With HSE06 on r2SCAN geometries, we obtain for an O atom (bonded to 2 In and 2 Zn; 2.39 Å from the defect) at an O vacancy holding one H (charge +1; as H on metal; the missing O was bonded to 3 In and 1 Zn; nearest metals In at 2.0 Å, In at 2.3 Å, In at 2.5 Å, Zn at 2.6 Å and Zn at 2.6 Å) in amorphous In-Zn-O with In:Zn = 1:1 (remark: such values missed their lab check; a learned potential made the glass) a ¹⁷O C_Q of 1.17 MHz.

Calculations on an O atom (bonded to 3 In and 1 Ga at 1.84 to 2.55 Å) in amorphous phase of InGaZnO4 (3 K/ps quench) (defect-free, quenched sample 7) with r²SCAN (remark: such values missed their lab check; a learned potential made the glass) yield a ¹⁷O C_Q of 3.59 MHz and an asymmetry parameter η of the electric field gradient tensor of 0.26.

With HSE06 on r2SCAN geometries, we obtain for an O atom (bonded to 2 Ga and 1 Zn; 3.89 Å from the defect) at an O vacancy holding two H (charge +2; as one H on metal and a hydroxyl; the missing O was bonded to 1 In and 3 Zn; nearest metals Zn at 1.7 Å, Zn at 2.2 Å, Zn at 2.2 Å, In at 2.5 Å and Zn at 3.0 Å) in amorphous In-Ga-Zn-O (In:Ga:Zn = 2:1:3) (remark: such values missed their lab check; a learned potential made the glass) a ¹⁷O C_Q of 4.96 MHz.

With HSE06 on r2SCAN geometries, we obtain for an O atom (bonded to 3 In and 1 Zn; 3.10 Å from the defect) at an O vacancy (charge 0; the missing O was bonded to 2 In, 1 Ga and 1 Zn; nearest metals In at 1.4 Å, Ga at 1.7 Å, Zn at 2.5 Å, In at 2.5 Å and In at 3.7 Å) in amorphous In-Ga-Zn-O (In:Ga:Zn = 3:1:1) (remark: such values missed their lab check; a learned potential made the glass) a ¹⁷O C_Q of 2.40 MHz.

Calculations on an O atom (bonded to 2 In and 1 Zn at 1.96 to 2.08 Å) in amorphous In-Ga-Zn oxide (In:Ga:Zn = 2:1:2) (defect-free, quenched sample 4) with r2SCAN with semicore states (remark: such values missed their lab check; a learned potential made the glass) yield a ¹⁷O C_Q of 5.85 MHz.

With LAK on r2SCAN geometries, we obtain for an O atom (bonded to 2 In and 1 Ga; 2.52 Å from the defect) at interstitial H (charge -1; as a hydroxyl; nearest metals Ga at 2.4 Å, Ga at 2.5 Å, Ga at 2.5 Å, Ga at 2.8 Å and In at 2.9 Å) in amorphous In-Ga-O with In:Ga = 1:1 (remark: such values missed their lab check; a learned potential made the glass; it may ionize in a larger cell; metals trap two of the electrons, and in HSE06 such forms are almost never as stable as charge +1; includes a lasting rearrangement of the glass) a ¹⁷O C_Q of 4.65 MHz.

With r2SCAN with semicore states, we obtain for an O atom (bonded to 1 In and 2 Ga at 1.85 to 2.15 Å) in amorphous In-Ga-Zn-O (In:Ga:Zn = 1:3:2) (defect-free, quenched sample 3) (remark: such values missed their lab check; a learned potential made the glass) a ¹⁷O C_Q of 4.47 MHz.

Calculations on an O atom (bonded to 2 In and 1 Zn; 2.89 Å from the defect) at an O vacancy (charge 0; the missing O was bonded to 3 In; nearest metals In at 1.5 Å, In at 1.9 Å, In at 2.6 Å, In at 3.0 Å and In at 3.5 Å) in amorphous In-Ga-Zn-O (In:Ga:Zn = 10:1:1) with HSE06 on r2SCAN geometries (remark: such values missed their lab check; a learned potential made the glass) yield a ¹⁷O C_Q of 5.76 MHz.